Simulation summary

Calculations on a freestanding sheet of HfSeTe (No. 8) (1-layer) with r²SCAN+D3(BJ) yield an electron affinity of 4.8 eV.
With r2SCAN, we obtain for V_Hf^0 (site 1 of 3) in Hf3Zr3CN5 (No. 156) (36-atom supercell, elemental reference states) (remark: doubtful) a formation energy of 2.9 eV.
Calculations on Sc substituting for Mg in MgVI4 (R-3m) (1 in 4) with r²SCAN+D3(BJ) yield a substitution energy of 0.1 eV.
Calculations on Re substituting for Mn in MnI4 (P-1) (1 in 6) with rVV10 (remark: doubtful: the moment doesn't fit the electron count, so bands are partly filled on this k-mesh) yield a net spin moment of the cell of 18.2 μB and a largest spin moment on one atom of 3.298 μB.
Calculations on Hf substituting for Zr in MgZrPtAg (F-43m) (1 in 8) with PBEsol yield a density of states within about 0.4 eV of the Fermi level of 0.620 states/eV per atom.
With MACE-MPA-0 (machine-learned potential), we obtain for BaAg2Al (No. 166) an elastic constant C44 of 11.55 GPa, a Poisson's ratio (Hill average) of 0.275, a longitudinal speed of sound in a polycrystal of 3.296 km/s, a transverse speed of sound in a polycrystal of 1.836 km/s and an elastic Debye temperature of 201.6 K.
With r2SCAN, we obtain for Hf_Te in paratellurite (tellurium dioxide) (on 1 of 8 sublattice sites) a lattice constant a of 4.946 Å, a lattice constant c of 7.277 Å, a mean distance from the doped site to its 4 nearest neighbours of 2.056 Å and a change in volume per atom of -1.564 %.
With optPBE-vdW, we obtain for Hf2Ni4ZnIn (No. 164) (remark: doubtful: it includes the strain energy of another functional's geometry) a formation energy of -0.4 eV/atom.
Calculations on WCoNi2 (No. 139) with r2SCAN yield an elastic constant C33 of 407.9 GPa, an elastic constant C44 of 160.8 GPa, a Poisson's ratio (Hill average) of 0.313, a longitudinal speed of sound in a polycrystal of 5.838 km/s, a transverse speed of sound in a polycrystal of 3.044 km/s and an elastic Debye temperature of 449.6 K.
Calculations on SrAu2Sn2 (No. 11) with r²SCAN+SOC (remark: doubtful) yield a density of states within about 0.2 eV of the Fermi level of 0.410 states/eV per atom.
With vdW-DF-C09, we obtain for a (100) slab of NbW8 (film thickness ~10 Å) a density of states within about 0.2 eV of the Fermi level of 0.727 states/eV per atom.
With HSE06, we obtain for the (110) facet of Ti2V2Mn (No. 139) (film thickness 8.5 Å) a work function of 4.8 eV.
With r²SCAN+SOC, we obtain for Ga_Cu in copper(II) oxide (No. 131) (on 1 of 16 sublattice sites) (remark: doubtful: it includes the strain energy of another functional's geometry) a substitution energy of -1.5 eV.
With rev-vdW-DF2, we obtain for the (10-10) facet of TaMoSi (No. 189) (film thickness 17.9 Å) (remark: doubtful: it includes the strain energy of another functional's geometry) a surface energy of 3.0 J/m2.
With PBEsol+DMFT, we obtain for TaMn5Al4 (No. 123) a largest lasting moment of a d shell in the paramagnet of 2.289 μB and a largest instantaneous moment of a d shell of 2.760 μB.
With MEAM (force field), we obtain for Mn2FeCo (I4/mmm) (remark: without LO-TO splitting) a highest zone-center phonon frequency of 228 cm-1.
With HSE06, we obtain for Ag_Rh in Ru2RhAl3 (No. 123) (on 1 of 4 sublattice sites) a substitution energy of 1.8 eV.
Calculations on Sb2S2Te (R-3m) with PBEsol+D3 (remark: doubtful: it relaxed to a cell whose proportions differ from the given one's by over 8%) yield a formation energy of -0.2 eV/atom.
With v2-sregTM, we obtain for CoSn2 (I4/mcm) a density of states within about 0.4 eV of the Fermi level of 0.519 states/eV per atom.
With PBEsol, we obtain for AuAsTe (Cm) a density of states within about 0.2 eV of the Fermi level of 0.311 states/eV per atom and a mean Fermi velocity of 7.141 10⁵ m/s.
With r²SCAN+D3(BJ)-ATM, we obtain for Pt2Te3 (No. 12) a density of states within about 0.4 eV of the Fermi level of 0.316 states/eV per atom.
With HISS+SOC, we obtain for the (100) facet of Pb4SnS3Se2 (No. 44) (film thickness 8.4 Å) (remark: doubtful: it includes the strain energy of another functional's geometry) a surface energy of 0.2 J/m2.
Calculations on In3Ga3P4Sb2 (No. 8) with PBEsol yield an energy of mixing from Ga3P2Sb and In3P2Sb in the Cm structure of 6.580 meV/atom.
Calculations on V_Al^0 (site 1 of 4) in InAl2P3 (No. 156) (periodic cell with 48 atoms) with PBEsol+SOC (remark: doubtful) yield a net spin moment of the cell of 0.993 μB.